Simulation summary

DFT-PBE run on FeSi-type CoSi, +3% biaxial strain in the (001) plane finished: calculated density = 6.405 g cm⁻³, mean nearest-neighbour distance = 2.305 Å, shortest Co–neighbor distance in the first coordination shell = 2.305 Å, d_max from Co to its first coordination shell = 2.779 Å, (001) out-of-plane strain = -2.114 % [expt.: unstrained CoSi (FeSi type, P213): density 6.506 g/cm³]
DFT-PBEsol run on La-In compound LaIn₆ (space group P4/nbm, no. 125) finished: calculated density = 7.433 g cm⁻³, mean nearest-neighbour distance = 2.925 Å, unit-cell parameter a = 6.580 Å, cell parameter along the c axis = 8.544 Å, mean first-shell distance at the In site = 2.910 Å